DFT results

With PBEsol, we obtain for Pt3Hg [P4/mmm] a resistivity at 300 K of 16.2 μΩ cm. With r2SCAN+rVV10, we obtain for fischesserite (Ag$_3$AuSe$_2$) (remark: without LO-TO splitting) a highest zone-center phonon of 211 cm-1. Calculations on LiCu$_3$O$_2$ [Ibam] with HSE06 yield a formation energy of -0.87 eV/atom. Calculations on MoRuP [Pnma] with r2SCAN yield a density of 9.36 g/cm³, an energy above competing phases of -40 meV/atom, a cohesive energy of 5.67 eV/atom and a states at Fermi level of 0.41 per eV per atom. Calculations on PdSi$_2$As$_2$ [P2$_1$/c] with PBEsol yield a magnetic moment of 0.00 μB/atom. Calculations on Ba2ZnCl6 [Fm-3m] (temperature: 600, doping: 21) with r2SCAN's bands with HSE06's correction to the gap (without spin-orbit coupling) yield a calculated band gap of the bands used, negative for an overlap of 5.13 eV. With r2SCAN with independent particles and HSE06's gap, where absorption reaches 1 per μm, we obtain for Sn2SbSF5 [Pm] a photon energy at which absorption reaches 1 per μm of 2.84 eV. Measurements on TaSbO4 (phase not stated) find a band gap of 3.7 eV (powder). Calculations on TaSbO$_4$ [Cc] with r2SCAN yield a calculated band gap of 3.09 eV. With r2SCAN, we obtain for RbSbP$_2$Se$_6$ [P2$_1$] a largest coupling of a shear thickness vibration of 3.2 %, a largest transverse coefficient e31,f of a clamped film of 0.19 C/m² and a largest harvesting figure e31,f²/ε of 0.4 GPa. With r2SCAN, we obtain for Ti$_2$VB$_4$ [Imm2] a magnetic moment of 0.00 μB/atom. With a relaxation time of 10 fs in r2SCAN with spin-orbit coupling, we obtain for lead hexachloroplatinate (PbPtCl$_6$) [R$\bar{3}$m] a peak power factor with electrons at 600 K for 10 fs of 53.2 μW/(cm K²) and a peak power factor with holes at 600 K for 10 fs of 25.8 μW/(cm K²). With r2SCAN+rVV10, we obtain for LuRh3B2 [P6/mmm] an energy above competing phases of 1 meV/atom and a states at Fermi level of 0.34 per eV per atom.